Calculated properties

Mg₂H₂O₃, isolated sheet, +1.5% biaxial strain in its plane / HSE06@PBE / computed band gap: 4.3 eV
Cs₂MnNiI₆ [P3̄m1, no. 164], -2.4% uniaxial strain along [1-100] / GGA-PBE (remark: doubtful) / electron effective mass: 1.52 m_e
Ga₂PBr [P3m1, no. 156] / rev-vdW-DF2 / density: 3.695 g/cm³ / mean distance to the nearest neighbour: 2.564 Å / lattice constant a: 3.911 Å / lattice constant c: 33.96 Å / mean distance from the Br site to its 3 nearest neighbours: 2.797 Å
NbMo3S7Se [P3m1] / PBE+D3(BJ) / volume: 18 Å³/atom
FeMn3Zn4 [P4/mmm], +3% biaxial strain in the (001) plane, other dimensions held / GGA-PBEsol / mean distance to the nearest neighbour: 2.628 Å / shortest distance from Mn to its first shell of neighbours: 2.632 Å / longest distance from Mn to its first shell of neighbours: 2.719 Å
TiNb2MoN4 [P-3m1] / GGA-PBEsol / density of states within about 0.2 eV of the Fermi level: 0.409 states/eV per atom
β-NaFeO2-type LiInSe₂, -1% biaxial strain in the (010) plane / GGA-PBEsol / longest distance from In to its first shell of neighbours: 2.592 Å / strain normal to the (010) plane: 1.082 %
AuCoIn [P6₃/mmc, no. 194] / GGA-PBEsol / density of states within about 0.2 eV of the Fermi level: 0.961 states/eV per atom / spin polarisation near the Fermi level: -45.54 % / largest spin moment on one atom: 0.727 μB
Zr₂TiGeO₈ [Cm, no. 8], +2% biaxial strain in the (100) plane / GGA-PBEsol / electron effective mass: 1.34 m_e
Ag₂CuAl [Cm, no. 8], Cm order with 100% unlike pairs / PBEsol+D3 / density of states within about 0.4 eV of the Fermi level: 0.272 states/eV per atom
CuO [P4/nmm] / rev-vdW-DF2 / formation energy: -0.5 eV/atom [lab value: CuO (monoclinic, C2/c): formation enthalpy = -157.3 kJ/mol, or -0.8152 eV/atom]
MgAg₄Cd₂Sn [R3̄m, no. 166] / MACE-MPA-0 (machine-learned potential) / elastic constant C11: 89.32 GPa / elastic constant C12: 49.97 GPa / elastic constant C13: 40.29 GPa / elastic constant C33: 87.97 GPa / elastic constant C44: 8.54 GPa
Ca₂Si₃C [R32, no. 155], -1.2% uniaxial strain along [1-100] / GGA-PBE / lattice constant a: 8.296 Å / lattice constant c: 10.69 Å / density: 2.735 g/cm³ / mean distance to the nearest neighbour: 2.304 Å / shortest distance from Si to its first shell of neighbours: 1.963 Å / longest distance from Si to its first shell of neighbours: 1.966 Å
SbTaAs₂Cl₂ [P3m1, no. 156] / r2SCAN+rVV10 / density of states within about 0.2 eV of the Fermi level: 0.745 states/eV per atom
L10 AuCu [P4/mmm] / GGA-PBE (remark: doubtful) / mean Fermi velocity: 9.385 10⁵ m/s
YAl₂N₃ [P3̄m1, no. 164] / PET-OMat-S (machine-learned potential) / volume: 10 Å³/atom